Relaxed structures from a DFT study of Ge on Si's site at the C core of the basal 30° Shockley partial in SiC (P63mc)

They can include metastable forms and reference structures, such as a clean host or a free molecule. Learned potentials proposed many of the starting structures, and made any amorphous part.

The defect in the dipole's cell (C448GeSi447), relaxed in r2SCAN:
896
Lattice="19.1785 -20.1684 -0.681 18.2296 20.1684 0.7312 0 0 12.3107" pbc="T T T"
Si 11.876 0.265 0.046
Si 20.818 -2.199 0.133
C 15.397 -0.33 0.088
C 17.269 -17.957 0.192
Si 20.834 -17.332 0.196
C 20.886 -15.441 0.25
C 20.897 -5.353 0.242
Si 19.106 -4.728 0.229
C 19.052 -2.833 0.159
C 24.432 -2.799 0.185
Si 15.492 -2.219 0.193
Si 26.208 -2.137 0.197
C 15.552 -15.434 0.286
Si 19.112 -14.808 0.261
C 19.14 -12.913 0.291
C 24.502 -12.923 0.315
Si 15.585 -12.288 0.325
Si 20.924 -12.287 0.292
C 15.593 -10.404 0.325
C 20.932 -10.396 0.303
Si 17.369 -9.772 0.303
Si 22.714 -9.761 0.324
C 17.362 -7.879 0.285
C 22.706 -7.86 0.318
Si 15.583 -7.261 0.299
Si 20.919 -7.243 0.284
C 15.563 -5.376 0.272
Si 13.783 -4.756 0.312
Si 24.473 -4.695 0.278
C 13.743 -2.863 0.276
Si 10.253 -2.321 0.337
C 13.806 -12.904 0.364
C 10.257 -10.391 0.427
C 26.288 -10.401 0.385
Si 12.037 -9.775 0.376
C 12.034 -7.893 0.356
Si 10.254 -7.287 0.417
Si 26.285 -7.21 0.392
C 10.251 -5.416 0.421
C 26.281 -5.299 0.359
Si 28.071 -9.767 0.451
C 28.067 -7.855 0.477
Si 8.48 -4.789 0.497
Si 29.895 -4.698 0.543
C 8.489 -2.912 0.537
C 31.673 -5.35 0.597
C 29.939 -2.801 0.603
Si 8.679 0.245 0.596
C 3.214 -2.851 0.667
Si 4.992 -2.232 0.661
Si 31.753 -2.192 0.69
C 5.042 -0.351 0.805
C 31.879 -0.297 0.837
Si 3.312 0.311 0.787
Si 35.42 0.321 0.837
Si 30.142 0.344 0.91
C 3.425 2.204 0.873
Si 7.055 2.802 0.947
C 8.849 2.116 0.99
C 30.202 2.242 1.025
Si 33.739 2.845 0.962
C 7.093 4.696 1.001
Si 5.303 5.343 0.966
Si 7.112 7.863 1.042
Si 28.48 2.971 1.142
Si 10.699 5.298 1.123
Si 32.017 5.375 1.07
C 10.69 7.213 1.124
C 28.491 4.827 1.163
Si 26.71 5.42 1.241
C 26.709 7.297 1.232
Si 12.473 7.853 1.206
Si 28.488 7.904 1.172
C 12.465 9.754 1.216
Si 24.926 10.398 1.227
C 24.928 12.279 1.223
Si 12.472 12.923 1.248
C 24.998 2.252 1.315
C 12.498 4.684 1.259
C 23.182 4.752 1.322
Si 16.078 5.349 1.328
Si 21.404 5.372 1.343
C 16.053 7.246 1.284
C 21.384 7.264 1.309
Si 17.828 7.875 1.304
Si 23.154 7.896 1.284
C 17.818 9.764 1.292
C 23.149 9.775 1.266
Si 14.249 10.39 1.262
Si 19.596 10.398 1.292
C 14.253 12.291 1.282
C 19.603 12.291 1.3
Si 17.827 12.914 1.308
Si 23.158 12.907 1.269
C 17.851 14.804 1.339
C 23.173 14.791 1.3
Si 16.08 15.438 1.339
Si 21.407 15.427 1.337
Si 25.073 0.353 1.437
C 14.342 2.189 1.422
C 19.707 2.216 1.428
Si 12.525 2.786 1.354
Si 17.919 2.837 1.427
Si 23.223 2.865 1.372
C 17.866 4.726 1.358
C 16.131 17.333 1.4
Si 17.921 17.963 1.417
C 23.343 -0.297 1.526
Si 19.808 0.32 1.535
C 18.001 19.859 1.495
C 18.06 -0.322 1.575
Si 14.455 0.298 1.601
C 19.929 -17.959 1.721
Si 18.165 -17.328 1.739
C 16.395 -2.846 1.732
C 21.73 -2.822 1.695
Si 18.151 -2.21 1.686
Si 23.501 -2.181 1.689
C 12.666 -0.352 1.695
C 18.214 -15.439 1.794
Si 16.446 -14.805 1.824
Si 21.792 -14.814 1.798
C 21.819 -12.915 1.829
Si 18.251 -12.289 1.835
C 18.26 -10.401 1.84
Si 20.039 -9.767 1.839
C 14.695 -7.881 1.847
C 20.031 -7.871 1.825
Si 18.248 -7.252 1.817
C 18.226 -5.364 1.78
C 23.582 -5.334 1.82
Si 16.442 -4.739 1.793
Si 21.782 -4.717 1.775
C 27.207 -2.721 1.816
Si 12.83 -2.235 1.808
C 16.471 -12.912 1.855
Si 12.924 -12.275 1.914
Si 23.606 -12.292 1.851
C 12.928 -10.398 1.907
C 23.61 -10.395 1.869
Si 14.703 -9.772 1.867
Si 25.394 -9.758 1.914
C 25.388 -7.847 1.92
Si 12.914 -7.267 1.883
Si 23.598 -7.229 1.861
C 12.895 -5.38 1.867
Si 11.115 -4.76 1.944
Si 27.191 -4.654 1.904
Si 9.365 -9.776 1.975
C 9.363 -7.9 1.962
Si 7.59 -7.279 2.022
Si 28.966 -7.223 2.034
C 7.598 -5.405 2.046
C 11.069 -2.834 1.951
C 28.975 -5.317 2.051
Si 5.839 -4.755 2.107
Si 7.665 -2.262 2.117
Si 29.051 -2.159 2.144
Si 32.581 -4.722 2.16
C 5.877 -2.865 2.168
C 32.631 -2.825 2.228
Si 2.344 -2.21 2.217
C 7.825 -0.369 2.195
Si 34.43 -2.201 2.266
C 2.408 -0.314 2.3
Si 0.66 0.319 2.319
Si 6.023 0.285 2.292
Si 27.635 0.55 2.347
C 34.519 -0.306 2.365
Si 32.761 0.33 2.402
C 6.126 2.175 2.446
Si 4.343 2.82 2.43
C 29.274 -0.293 2.455
C 32.845 2.22 2.496
C 4.394 4.714 2.488
Si 9.782 2.728 2.62
Si 31.092 2.861 2.566
C 9.792 4.647 2.626
C 31.125 4.75 2.615
Si 8.002 5.315 2.562
C 8.009 7.226 2.587
C 27.62 2.369 2.705
Si 29.37 5.418 2.694
C 29.377 7.296 2.704
Si 9.793 7.851 2.654
C 9.787 9.757 2.68
Si 11.57 10.393 2.746
Si 25.852 2.918 2.825
C 25.828 4.791 2.798
Si 13.396 5.329 2.8
Si 24.054 5.397 2.845
C 13.375 7.231 2.76
C 18.721 7.255 2.85
C 24.043 7.281 2.821
Si 15.154 7.866 2.811
Si 20.494 7.884 2.846
Si 25.818 7.903 2.777
C 15.144 9.759 2.807
C 20.486 9.769 2.83
C 25.815 9.776 2.759
Si 16.925 10.394 2.829
Si 22.262 10.401 2.809
C 11.569 12.301 2.772
C 16.931 12.29 2.842
C 22.267 12.289 2.811
Si 15.152 12.915 2.83
Si 20.494 12.913 2.839
C 11.608 2.136 2.896
C 22.357 2.23 2.93
C 15.192 4.713 2.867
C 20.527 4.736 2.893
Si 18.746 5.36 2.89
C 15.177 14.807 2.862
C 20.515 14.799 2.871
Si 18.748 15.434 2.888
C 18.792 17.328 2.946
C 26.054 -0.247 2.99
Si 22.446 0.335 3.046
C 17.039 2.206 2.975
Si 15.24 2.824 2.95
Si 20.577 2.847 2.952
C 15.406 -0.335 3.132
C 20.7 -0.311 3.093
Si 17.151 0.31 3.089
C 19.051 -2.834 3.239
Si 20.815 -2.199 3.213
C 17.269 -17.956 3.269
Si 20.835 -17.333 3.272
C 20.888 -15.442 3.327
Si 19.113 -14.809 3.338
C 15.564 -5.376 3.346
C 20.896 -5.353 3.322
Si 19.105 -4.728 3.308
C 13.744 -2.868 3.333
C 24.448 -2.787 3.262
Si 15.493 -2.223 3.258
Si 26.236 -2.117 3.28
Si 11.793 0.254 3.295
C 15.552 -15.434 3.363
C 13.806 -12.904 3.442
C 19.141 -12.913 3.369
C 24.5 -12.922 3.392
Si 15.585 -12.288 3.401
Si 20.925 -12.289 3.369
C 15.593 -10.404 3.4
C 20.932 -10.398 3.38
Si 17.369 -9.772 3.379
Si 22.714 -9.762 3.402
C 12.034 -7.893 3.434
C 17.363 -7.879 3.361
C 22.706 -7.861 3.396
Si 15.583 -7.261 3.376
Si 20.918 -7.244 3.363
C 26.283 -5.299 3.435
Si 13.784 -4.758 3.384
Si 24.479 -4.689 3.355
C 10.257 -10.39 3.505
C 26.288 -10.402 3.463
Si 12.037 -9.775 3.452
Si 28.071 -9.767 3.528
Si 10.253 -7.288 3.486
Si 26.285 -7.21 3.469
C 10.249 -5.417 3.492
C 28.067 -7.855 3.554
Si 8.477 -4.793 3.584
Si 29.893 -4.7 3.626
C 8.475 -2.919 3.646
Si 10.23 -2.318 3.597
C 31.672 -5.351 3.675
C 3.219 -2.845 3.737
C 29.935 -2.803 3.694
Si 4.999 -2.224 3.721
Si 31.747 -2.187 3.774
C 5.08 -0.329 3.8
Si 3.326 0.311 3.836
Si 8.594 0.262 3.841
C 31.859 -0.293 3.933
Si 35.419 0.321 3.916
C 3.427 2.202 3.949
Si 30.101 0.352 4.005
Si 7.037 2.804 4.025
Si 33.739 2.846 4.039
Si 5.3 5.344 4.044
C 8.813 2.139 4.086
C 30.205 2.241 4.109
C 7.083 4.697 4.076
Si 32.018 5.375 4.147
Si 7.111 7.863 4.119
C 10.219 -0.507 4.159
Si 28.474 2.928 4.229
C 28.486 4.803 4.245
Si 10.701 5.298 4.197
C 10.691 7.212 4.2
C 12.504 4.688 4.33
Si 26.712 5.415 4.319
C 26.71 7.294 4.309
Si 12.473 7.853 4.283
Si 28.487 7.906 4.251
C 12.465 9.753 4.294
C 23.15 9.775 4.343
Si 14.249 10.39 4.339
Si 24.927 10.399 4.305
C 24.929 12.28 4.3
Si 12.472 12.923 4.326
Si 23.158 12.906 4.345
C 24.998 2.262 4.39
Si 12.538 2.796 4.425
Si 23.224 2.866 4.447
C 17.865 4.724 4.436
C 23.182 4.754 4.399
Si 16.076 5.348 4.406
Si 21.405 5.373 4.42
C 16.052 7.245 4.361
C 21.384 7.264 4.387
Si 17.828 7.875 4.382
Si 23.154 7.896 4.361
C 17.818 9.764 4.37
Si 19.596 10.398 4.37
C 14.253 12.291 4.359
C 19.603 12.291 4.378
Si 17.827 12.914 4.386
C 17.852 14.803 4.418
C 23.173 14.789 4.374
Si 16.08 15.437 4.416
Si 21.409 15.429 4.412
Si 25.113 0.37 4.498
C 14.358 2.191 4.494
C 19.704 2.215 4.507
Si 17.916 2.835 4.505
C 16.131 17.333 4.478
Si 17.92 17.963 4.495
C 23.363 -0.288 4.587
Si 19.798 0.32 4.614
C 17.998 19.858 4.576
C 18.042 -0.32 4.655
Si 14.538 0.297 4.662
C 19.933 -17.96 4.798
Si 18.167 -17.33 4.817
C 16.384 -2.843 4.811
C 21.734 -2.819 4.77
Si 18.144 -2.209 4.764
Si 23.506 -2.173 4.762
C 12.848 -0.367 4.75
C 18.215 -15.44 4.872
Si 16.446 -14.805 4.902
Si 21.789 -14.811 4.876
C 16.47 -12.912 4.933
C 21.817 -12.913 4.907
Si 18.252 -12.289 4.913
Si 23.606 -12.293 4.929
C 18.259 -10.401 4.918
C 23.61 -10.395 4.948
Si 14.708 -9.777 4.945
Si 20.038 -9.767 4.916
C 14.706 -7.894 4.925
C 20.03 -7.871 4.903
Si 18.246 -7.252 4.895
Si 23.598 -7.229 4.937
C 12.929 -5.419 4.944
C 18.223 -5.364 4.858
C 23.583 -5.334 4.894
Si 16.437 -4.738 4.871
Si 21.785 -4.716 4.852
C 27.198 -2.731 4.897
Si 12.875 -2.262 4.881
Si 12.924 -12.274 4.991
C 12.929 -10.397 4.984
Si 25.394 -9.758 4.992
C 9.365 -7.892 5.04
C 25.388 -7.846 4.998
Si 12.931 -7.287 4.961
Si 11.155 -4.839 5.018
Si 27.189 -4.657 4.982
C 11.168 -3.009 5.02
Si 9.366 -9.772 5.053
Si 7.588 -7.28 5.101
Si 28.965 -7.225 5.112
C 7.59 -5.407 5.125
C 28.973 -5.321 5.13
Si 5.828 -4.759 5.183
Si 32.582 -4.723 5.236
C 5.844 -2.873 5.243
Si 7.602 -2.253 5.199
Si 29.022 -2.147 5.223
C 32.636 -2.828 5.303
Si 2.353 -2.21 5.293
Si 34.432 -2.201 5.343
C 7.615 -0.359 5.295
C 2.434 -0.314 5.37
C 34.524 -0.306 5.441
Si 0.672 0.317 5.394
Si 5.928 0.302 5.368
C 29.161 -0.262 5.516
Si 32.772 0.331 5.471
C 6.101 2.188 5.526
Si 4.333 2.831 5.511
C 32.848 2.221 5.573
Si 31.096 2.864 5.64
C 4.388 4.721 5.566
Si 8.003 5.311 5.637
Si 9.8 2.74 5.687
C 9.797 4.653 5.702
C 31.127 4.752 5.691
C 8.008 7.223 5.663
Si 9.793 7.85 5.731
C 27.591 2.373 5.778
Si 29.372 5.421 5.764
C 13.374 7.229 5.839
C 29.378 7.297 5.778
C 9.787 9.756 5.757
C 25.816 9.778 5.836
Si 11.569 10.393 5.823
C 11.569 12.3 5.85
C 10.245 -0.516 5.899
Si 25.837 2.929 5.9
C 15.19 4.712 5.948
C 25.822 4.798 5.878
Si 13.394 5.326 5.88
Si 24.051 5.4 5.922
C 18.721 7.254 5.927
C 24.042 7.284 5.898
Si 15.154 7.865 5.888
Si 20.494 7.883 5.923
Si 25.818 7.904 5.854
C 15.143 9.758 5.884
C 20.486 9.769 5.907
Si 16.925 10.393 5.906
Si 22.262 10.401 5.887
C 16.931 12.29 5.92
C 22.268 12.29 5.888
Si 15.152 12.914 5.908
Si 20.495 12.914 5.916
C 15.178 14.806 5.939
C 20.517 14.801 5.947
C 25.948 -0.284 6.047
C 11.639 2.154 5.956
C 22.36 2.23 6.007
Si 15.236 2.823 6.03
Si 20.579 2.847 6.03
C 20.529 4.735 5.97
Si 18.746 5.36 5.967
Si 18.749 15.435 5.965
C 18.796 17.33 6.023
Si 22.458 0.335 6.114
Si 27.59 0.554 6.141
C 17.036 2.206 6.057
C 15.397 -0.33 6.242
C 20.708 -0.311 6.166
Si 11.87 0.265 6.202
Si 17.147 0.311 6.186
C 17.269 -17.957 6.347
C 19.053 -2.833 6.314
C 24.432 -2.799 6.341
Si 15.492 -2.219 6.348
Si 20.818 -2.199 6.289
Si 20.834 -17.333 6.351
C 15.552 -15.434 6.441
C 20.887 -15.442 6.405
Si 19.113 -14.809 6.416
C 19.141 -12.913 6.446
Si 20.925 -12.289 6.447
C 17.362 -7.879 6.44
Si 20.919 -7.243 6.439
C 15.563 -5.376 6.427
C 20.897 -5.353 6.398
Si 19.106 -4.728 6.385
Si 24.473 -4.695 6.434
C 13.743 -2.863 6.431
Si 26.208 -2.137 6.352
C 13.806 -12.904 6.52
C 24.502 -12.925 6.47
Si 15.585 -12.288 6.48
C 15.593 -10.404 6.481
C 20.932 -10.397 6.458
C 26.288 -10.401 6.54
Si 12.037 -9.775 6.531
Si 17.369 -9.772 6.458
Si 22.714 -9.761 6.479
C 12.034 -7.893 6.512
C 22.706 -7.86 6.473
Si 15.583 -7.261 6.454
Si 26.285 -7.21 6.548
C 26.281 -5.299 6.514
Si 13.783 -4.756 6.467
Si 10.25 -2.319 6.492
C 10.257 -10.392 6.583
Si 28.071 -9.767 6.606
C 28.067 -7.855 6.632
Si 10.253 -7.287 6.573
C 10.25 -5.415 6.576
Si 8.479 -4.787 6.65
Si 29.895 -4.698 6.699
C 8.487 -2.908 6.69
Si 8.668 0.247 6.746
C 31.673 -5.35 6.752
C 3.218 -2.846 6.821
C 29.939 -2.801 6.759
Si 4.998 -2.225 6.803
Si 31.753 -2.192 6.845
C 5.071 -0.33 6.896
Si 3.322 0.311 6.931
C 31.879 -0.297 6.992
Si 35.417 0.321 6.992
C 3.425 2.202 7.03
Si 30.142 0.344 7.066
C 8.848 2.115 7.144
Si 7.051 2.788 7.095
Si 33.739 2.846 7.117
Si 5.303 5.339 7.12
C 30.202 2.242 7.181
C 7.091 4.686 7.152
Si 32.017 5.375 7.225
Si 7.112 7.863 7.195
Si 28.48 2.972 7.297
C 28.491 4.827 7.319
Si 10.699 5.298 7.278
C 10.691 7.213 7.279
Si 28.488 7.904 7.328
C 12.498 4.684 7.414
Si 26.71 5.42 7.396
C 16.053 7.246 7.439
C 26.708 7.297 7.387
Si 12.473 7.853 7.361
Si 23.154 7.896 7.44
C 12.465 9.754 7.371
C 17.818 9.764 7.447
C 23.149 9.775 7.421
Si 14.249 10.39 7.417
Si 19.596 10.398 7.447
Si 24.926 10.398 7.383
C 14.253 12.29 7.437
C 24.928 12.279 7.378
Si 12.472 12.923 7.403
Si 23.158 12.906 7.425
C 24.998 2.252 7.471
Si 12.525 2.786 7.509
Si 23.223 2.865 7.527
C 17.866 4.726 7.514
C 23.182 4.753 7.477
Si 16.078 5.349 7.483
Si 21.404 5.372 7.498
C 21.384 7.264 7.465
Si 17.828 7.875 7.46
C 19.603 12.291 7.454
Si 17.827 12.914 7.463
C 17.851 14.804 7.494
C 23.173 14.788 7.455
Si 16.08 15.438 7.494
Si 21.409 15.429 7.492
Si 25.073 0.353 7.592
C 14.342 2.189 7.578
C 19.707 2.216 7.583
Si 17.919 2.837 7.582
C 16.13 17.333 7.555
Si 17.919 17.963 7.572
C 17.997 19.859 7.649
C 18.06 -0.322 7.73
C 23.343 -0.297 7.682
Si 19.808 0.32 7.69
Si 18.151 -2.21 7.841
Si 23.501 -2.181 7.845
C 12.666 -0.352 7.848
Si 14.454 0.298 7.755
C 19.93 -17.959 7.876
Si 18.166 -17.328 7.895
C 18.215 -15.439 7.949
C 18.226 -5.364 7.936
Si 16.442 -4.739 7.948
Si 21.782 -4.717 7.931
C 16.395 -2.846 7.887
C 21.73 -2.822 7.85
Si 16.446 -14.805 7.979
Si 21.792 -14.814 7.953
C 16.471 -12.913 8.01
C 21.819 -12.915 7.984
Si 18.251 -12.289 7.99
Si 23.606 -12.291 8.006
C 18.26 -10.401 7.995
C 23.61 -10.394 8.024
Si 14.703 -9.772 8.022
Si 20.039 -9.767 7.994
C 14.695 -7.881 8.002
C 20.031 -7.871 7.98
Si 12.914 -7.267 8.039
Si 18.248 -7.252 7.972
Si 23.598 -7.229 8.016
C 12.895 -5.38 8.022
C 23.582 -5.334 7.975
C 27.207 -2.721 7.971
Si 12.83 -2.235 7.962
Si 12.924 -12.275 8.069
C 12.928 -10.398 8.062
Si 9.365 -9.776 8.13
Si 25.394 -9.758 8.069
C 9.363 -7.9 8.117
C 25.388 -7.847 8.076
Si 11.115 -4.76 8.098
Si 27.191 -4.654 8.059
C 11.069 -2.834 8.105
Si 7.59 -7.279 8.177
Si 28.966 -7.223 8.189
C 7.598 -5.404 8.2
C 28.975 -5.317 8.206
Si 5.839 -4.755 8.258
Si 32.581 -4.722 8.315
C 5.877 -2.864 8.314
Si 7.665 -2.262 8.271
Si 29.051 -2.159 8.299
C 7.826 -0.369 8.349
C 32.631 -2.825 8.383
Si 2.343 -2.211 8.37
Si 34.43 -2.201 8.422
C 2.408 -0.315 8.443
Si 6.024 0.285 8.416
C 34.519 -0.306 8.521
Si 0.66 0.318 8.469
Si 27.635 0.55 8.503
C 29.274 -0.293 8.61
Si 32.761 0.33 8.558
C 6.126 2.174 8.603
Si 4.344 2.82 8.586
C 4.395 4.714 8.644
C 32.845 2.22 8.651
Si 31.092 2.861 8.722
Si 8.003 5.316 8.713
C 8.009 7.226 8.739
Si 9.783 2.728 8.774
C 9.792 4.647 8.78
C 31.125 4.75 8.77
Si 29.37 5.418 8.85
Si 9.794 7.852 8.808
C 9.787 9.757 8.835
C 27.62 2.369 8.86
C 13.376 7.231 8.916
C 29.377 7.296 8.859
Si 25.818 7.903 8.932
C 25.815 9.776 8.914
Si 11.57 10.393 8.901
C 11.569 12.301 8.927
Si 25.852 2.918 8.98
C 15.192 4.713 9.023
C 20.527 4.736 9.049
C 25.828 4.791 8.953
Si 13.396 5.329 8.955
Si 18.746 5.36 9.045
Si 24.054 5.397 9
C 18.721 7.255 9.005
C 24.043 7.281 8.976
Si 15.154 7.866 8.966
Si 20.494 7.884 9.001
C 15.144 9.759 8.962
C 20.486 9.769 8.985
Si 16.925 10.394 8.984
Si 22.262 10.401 8.965
C 16.931 12.29 8.997
C 22.267 12.289 8.966
Si 15.152 12.915 8.986
Si 20.494 12.913 8.994
C 15.177 14.807 9.017
C 20.515 14.799 9.024
Si 18.747 15.434 9.043
C 26.054 -0.247 9.146
C 11.609 2.136 9.051
C 17.039 2.206 9.131
C 22.357 2.23 9.086
Si 15.24 2.824 9.105
Si 20.577 2.847 9.108
C 18.792 17.328 9.1
C 20.7 -0.311 9.248
Si 17.152 0.31 9.244
Si 22.446 0.335 9.202
C 15.406 -0.334 9.286
C 17.269 -17.957 9.424
Si 20.836 -17.333 9.427
C 19.051 -2.834 9.395
C 24.448 -2.787 9.417
Si 15.493 -2.223 9.413
Si 20.815 -2.199 9.369
Si 26.236 -2.117 9.436
Si 11.798 0.255 9.449
C 15.553 -15.434 9.518
C 20.887 -15.441 9.482
Si 19.113 -14.809 9.492
C 19.141 -12.913 9.524
C 24.499 -12.919 9.547
Si 20.924 -12.287 9.524
C 20.932 -10.396 9.535
Si 17.369 -9.772 9.535
C 17.363 -7.879 9.516
Si 15.583 -7.261 9.532
Si 20.918 -7.244 9.518
C 15.564 -5.376 9.502
C 20.896 -5.353 9.477
Si 13.784 -4.759 9.539
Si 19.105 -4.728 9.464
Si 24.479 -4.689 9.511
C 13.744 -2.868 9.487
C 13.807 -12.904 9.597
Si 15.585 -12.288 9.557
C 15.593 -10.404 9.555
C 26.288 -10.401 9.617
Si 12.037 -9.775 9.607
Si 22.714 -9.762 9.557
C 12.034 -7.894 9.589
C 22.706 -7.861 9.551
Si 10.253 -7.289 9.641
Si 26.285 -7.21 9.624
C 10.249 -5.418 9.647
C 26.283 -5.299 9.59
C 10.257 -10.39 9.661
Si 28.071 -9.767 9.684
C 28.067 -7.854 9.709
Si 8.477 -4.794 9.738
C 31.672 -5.35 9.83
Si 29.893 -4.7 9.781
C 8.477 -2.922 9.799
C 29.935 -2.803 9.849
Si 10.232 -2.318 9.751
C 3.214 -2.851 9.891
Si 4.993 -2.235 9.864
Si 31.748 -2.187 9.93
C 5.05 -0.35 9.887
Si 3.316 0.31 9.979
Si 8.605 0.262 9.991
C 31.859 -0.293 10.088
Si 35.421 0.321 10.071
C 3.429 2.202 10.105
Si 30.102 0.352 10.161
C 8.813 2.14 10.24
Si 7.042 2.82 10.174
Si 33.739 2.846 10.194
C 7.085 4.708 10.227
Si 5.299 5.349 10.198
C 10.229 -0.507 10.309
C 30.205 2.24 10.265
Si 32.018 5.375 10.302
Si 7.112 7.863 10.273
Si 28.474 2.928 10.384
C 28.486 4.803 10.4
Si 10.7 5.298 10.352
C 10.691 7.213 10.355
Si 12.473 7.853 10.438
Si 28.487 7.906 10.406
C 12.465 9.754 10.449
C 24.998 2.261 10.545
C 12.504 4.689 10.485
Si 26.712 5.415 10.474
C 16.052 7.245 10.517
C 21.384 7.264 10.542
C 26.71 7.294 10.465
Si 17.828 7.875 10.537
Si 23.154 7.896 10.517
C 17.818 9.764 10.525
C 23.15 9.775 10.498
Si 14.249 10.39 10.495
Si 19.596 10.398 10.525
Si 24.927 10.399 10.46
C 14.253 12.291 10.515
C 19.603 12.291 10.533
C 24.929 12.28 10.455
Si 12.472 12.923 10.481
Si 17.827 12.914 10.541
Si 23.158 12.908 10.501
C 23.174 14.791 10.529
C 14.359 2.191 10.65
Si 12.539 2.796 10.58
Si 23.224 2.866 10.602
C 17.864 4.725 10.592
C 23.182 4.754 10.554
Si 16.076 5.348 10.561
Si 21.405 5.373 10.575
C 17.852 14.803 10.573
Si 16.08 15.437 10.572
Si 21.407 15.427 10.567
C 16.132 17.333 10.633
Si 17.921 17.963 10.65
C 23.363 -0.288 10.742
Si 25.113 0.37 10.653
C 19.704 2.215 10.662
Si 17.916 2.835 10.661
C 18.001 19.858 10.73
C 18.042 -0.32 10.811
Si 14.541 0.297 10.818
Si 19.798 0.32 10.77
C 21.734 -2.819 10.925
Si 18.144 -2.209 10.92
Si 23.506 -2.173 10.917
C 12.853 -0.367 10.905
C 19.933 -17.961 10.953
Si 18.167 -17.33 10.972
C 18.215 -15.44 11.027
Si 21.786 -14.804 11.032
Si 18.246 -7.252 11.05
C 18.223 -5.364 11.014
C 23.583 -5.334 11.049
Si 16.437 -4.738 11.026
Si 21.784 -4.716 11.007
C 16.384 -2.843 10.966
Si 12.875 -2.261 11.036
Si 16.446 -14.805 11.058
C 16.47 -12.912 11.088
C 21.815 -12.909 11.062
Si 12.924 -12.274 11.146
Si 18.251 -12.289 11.068
Si 23.605 -12.291 11.085
C 12.929 -10.397 11.139
C 18.259 -10.401 11.073
C 23.61 -10.394 11.103
Si 14.708 -9.777 11.1
Si 20.038 -9.767 11.072
Si 25.394 -9.758 11.147
C 14.706 -7.894 11.08
C 20.03 -7.871 11.058
Si 12.931 -7.287 11.116
Si 23.598 -7.229 11.093
C 12.929 -5.42 11.1
Si 27.188 -4.657 11.137
C 27.198 -2.731 11.053
Si 9.366 -9.772 11.208
C 9.365 -7.892 11.196
C 25.388 -7.846 11.153
Si 11.155 -4.84 11.173
C 11.169 -3.01 11.174
Si 7.588 -7.279 11.256
Si 28.965 -7.225 11.267
C 7.589 -5.406 11.28
C 28.973 -5.321 11.285
Si 5.828 -4.754 11.339
Si 32.582 -4.723 11.392
C 5.842 -2.862 11.398
Si 7.609 -2.26 11.354
Si 2.354 -2.212 11.449
Si 29.022 -2.147 11.378
C 7.66 -0.377 11.449
C 32.636 -2.828 11.458
Si 34.433 -2.201 11.498
C 2.439 -0.315 11.525
Si 0.674 0.316 11.549
Ge 5.91 0.314 11.519
C 34.526 -0.306 11.596
Si 32.773 0.331 11.626
C 29.161 -0.262 11.671
C 32.848 2.221 11.729
C 6.105 2.263 11.686
Si 4.328 2.85 11.667
C 4.382 4.734 11.722
Si 9.801 2.741 11.842
Si 31.096 2.864 11.796
C 31.127 4.752 11.847
Si 8.004 5.315 11.793
C 8.009 7.226 11.818
C 27.591 2.373 11.934
C 9.797 4.654 11.858
Si 29.372 5.421 11.919
C 29.378 7.297 11.933
Si 9.794 7.851 11.886
C 9.787 9.756 11.912
C 25.822 4.798 12.033
Si 13.393 5.326 12.036
C 13.374 7.229 11.994
Si 15.154 7.865 12.044
Si 25.818 7.904 12.009
C 15.143 9.758 12.04
C 25.816 9.778 11.991
Si 11.57 10.393 11.979
Si 22.262 10.402 12.042
C 11.569 12.3 12.005
C 22.268 12.29 12.044
C 10.255 -0.518 12.058
C 11.64 2.154 12.11
Si 25.837 2.929 12.055
C 15.19 4.713 12.104
C 20.529 4.735 12.126
Si 18.746 5.36 12.122
Si 24.051 5.4 12.078
C 18.722 7.255 12.083
C 24.042 7.284 12.054
Si 20.494 7.884 12.079
C 20.486 9.77 12.062
Si 16.925 10.393 12.062
C 16.931 12.29 12.075
Si 15.153 12.914 12.064
Si 20.495 12.913 12.072
C 15.178 14.806 12.095
C 20.516 14.799 12.103
Si 18.749 15.435 12.121
C 25.948 -0.285 12.202
C 17.036 2.206 12.213
C 22.36 2.23 12.162
Si 15.237 2.823 12.186
Si 20.579 2.847 12.185
C 18.796 17.33 12.179
C 20.708 -0.311 12.321
Si 17.147 0.311 12.342
Si 22.458 0.335 12.269
Si 27.59 0.554 12.297
